First-principles data

Formula, Case, Method, Remark, O 1s BE shift vs. mean O BE of the defect-free film [eV]
amorphous InGaZnO₄ quenched at 270 K/ps, "O atom (neighbours Ga at 1.82 Å (which has 4 O), Ga at 1.86 Å (4 O), Zn at 1.98 Å (5 O); 3.28 Å from the defect) at an O vacancy (charge 0; the missing O was bonded to 2 In and 2 Zn; nearest metals In at 1.4 Å, Zn at 2.0 Å, Zn at 2.0 Å, Zn at 3.3 Å and Ga at 3.3 Å)", LAK ΔSCF on r2SCAN geometries, not checked against measurements; a learned potential made the glass; the structure isn't a minimum in HSE06; includes a lasting rearrangement of the glass, 0.05